Computed values

Crystal; Space group; Case; Method; Remark; Binding energy of interstitial carbon to the vacancy excluding ZPE (positive for attraction) [eV]; E_bind(C_i–vacancy) incl. ZPE (attraction positive) [eV]
RhAl (rhodium aluminide); Pm-3m, cubic; bound C–vacancy pair, with the vacancy on the Al site,, C coordinated by 1 Al and 4 Rh; r²SCAN; not checked against measurements; 0.53; 0.56